Q: What does DFT (r2SCAN) give for Y2MnRuSi2 (P-4m2)?
A: The D(E_F) is 0.38 per eV per atom.

Q: What does DFT (r2SCAN) give for Ca2Au5Ge2 (P4/mmm)?
A: The D(E_F) is 0.25 per eV per atom.